First-principles data

Within MACE-MPA-0 (machine-learned potential), CdHgAsI in R3m (remark: doubtful: the cell is unstable against strain in DFT) is found to have a C11 of 34.89 GPa, a C12 of 22.06 GPa, a C13 of 3.50 GPa, a C33 of 22.24 GPa and a C44 of -18.83 GPa.

Within PET-OMat-S (machine-learned potential), MgGePAs in R3m is found to have a C11 of 56.72 GPa, a C12 of 55.59 GPa, a C13 of 31.42 GPa, a C33 of 104.6 GPa and a C44 of 20.96 GPa.

Experimentally, CaWO4 (I41/a) has a C11 of 141 GPa (scheelite, single crystal, 298 K), a C12 of 61 GPa (scheelite, single crystal, 298 K), a C13 of 50.4 GPa (single crystal, 293 K), a C33 of 128 GPa (single crystal, 293 K) and a C44 of 33.7 GPa (scheelite, single crystal, 298 K). Within DFT-LDA, CaWO4 in I41/a is found to have a C11 of 163.7 GPa, a C12 of 86.94 GPa, a C13 of 52.56 GPa, a C33 of 148.4 GPa and a C44 of 31.12 GPa.

CeOS in P3m1 was studied in MACE-MPA-0+D3(BJ) (machine-learned potential), where its C11 equals 130.4 GPa, its C12 equals 48.24 GPa, its C13 equals 22.17 GPa, its C33 equals 66.44 GPa and its C44 equals -6.48 GPa.

Within MACE-MPA-0 (machine-learned potential), HfSnO₄ in I4₁/amd (remark: doubtful: the cell is unstable against strain in DFT) is found to have a C11 of 295.4 GPa, a C12 of 112.0 GPa, a C13 of 127.2 GPa, a C33 of 374.7 GPa and a C44 of 19.88 GPa.

Within PBEsol+D3, Li₄NF in I4₁/a is found to have a C11 of 93.97 GPa, a C12 of 40.61 GPa, a C13 of 23.87 GPa, a C33 of 127.3 GPa and a C44 of 30.69 GPa.

Within SevenNet-l3i5 (machine-learned potential), TiIrO4 in I-4m2 is found to have a C11 of 143.4 GPa, a C12 of 328.1 GPa, a C13 of 119.0 GPa, a C33 of 191.5 GPa and a C44 of 25.52 GPa.

AlHfZrNbO₈ in I4̄ was studied in SevenNet-l3i5 (machine-learned potential), where its C11 equals 352.6 GPa, its C12 equals 184.7 GPa, its C13 equals 113.0 GPa, its C33 equals 299.9 GPa, its C44 equals -11.88 GPa and its maximum phonon frequency at Γ (simulation cell) equals 772.7 cm-1.

Hg2In in I4/mmm was studied in PET-OMat-S (machine-learned potential), where its C11 equals 31.37 GPa, its C12 equals 31.17 GPa, its C13 equals 27.59 GPa, its C33 equals 37.85 GPa and its C44 equals 4.66 GPa.

LiAg₂In₂ in R3̄m was studied in PET-MAD-S 1.6 (machine-learned potential), where its C11 equals 75.46 GPa, its C12 equals 52.73 GPa, its C13 equals 33.25 GPa, its C33 equals 102.6 GPa, its C44 equals 11.20 GPa and its maximum phonon frequency at Γ (simulation cell) equals 278.2 cm-1.

Within PET-MAD-S 1.6 (machine-learned potential), Mo₂P₂O in R3̄m is found to have a C11 of 182.9 GPa, a C12 of 175.7 GPa, a C13 of 32.13 GPa, a C33 of 353.9 GPa and a C44 of 31.33 GPa.

Within PET-OMat-S (machine-learned potential), Cs₂MnHgF₆ in Fm3̄m is found to have a C11 of 33.95 GPa, a C12 of 2.95 GPa and a C44 of -2.27 GPa.

InAg₃O₂ in R3̄m was studied in MACE-MPA-0 (machine-learned potential), where its C11 equals 30.43 GPa, its C12 equals 27.24 GPa, its C13 equals 36.11 GPa, its C33 equals 65.25 GPa and its C44 equals -0.68 GPa.

Within GGA-PBE, CoCuAl in F-43m (remark: doubtful) is found to have a C11 of 116.1 GPa, a Voigt-Reuss-Hill Poisson ratio ν_VRH of 0.484, a vL (polycrystal) of 4.450 km s⁻¹ and an elastic-constant Debye temperature TD of 109.4 K.

Na₂TaNbS₆ in R3 was studied in PET-OMat-S (machine-learned potential) (remark: doubtful: the cell is unstable against strain in DFT), where its C11 equals 81.64 GPa, its C12 equals 42.43 GPa, its C13 equals 32.65 GPa, its C33 equals 61.31 GPa and its C44 equals 1.03 GPa.

In₆Ga₄Al₂As₉N₃ in P3m1 was studied in PET-MAD-S 1.6 (machine-learned potential), where its C11 equals -14.00 GPa, its C12 equals 179.2 GPa, its C13 equals 40.45 GPa, its C33 equals 149.2 GPa, its C44 equals 23.88 GPa and its maximum phonon frequency at Γ (simulation cell) equals 545.9 cm-1.